Compound; Case; Theory; Remark; Result
zinc-blende boron monophosphide; nitrogen at an interstitial site, net charge -1 e; PBEsol; "from a small supercell, whose images affect the defect strongly; rough, as an atom is too loosely held to be harmonic"; "on-site spring constant k_min of nitrogen in the most compliant direction 1.2 eV/Å²; N self-force constant in the principal direction of intermediate stiffness 10.6 eV/Å²; on-site spring constant k_max of nitrogen in the direction of greatest stiffness 73.6 eV/Å²"
beta-trisilicon tetranitride; magnesium-silicon pair (Mg_Si–Si_N), defect charge -1, C1 point symmetry; r2SCAN; the structure may be metastable in r2SCAN; "⟨d(Mg–N)⟩ over 3 N neighbors of the defect Mg 1.927 Å; net μ_spin 0 μ_B"